Task: estimate the PET-MAD-S 1.6 (machine-learned potential) result for the (11-20) surface of ScInAlN3 (P3m1) (6.2 Å film).
Answer: surface formation energy 2.17 J/m²